Simulation summary

- SnTeO4 (space group C2/c): r2SCAN+rVV10 energy of formation -1.4 eV per atom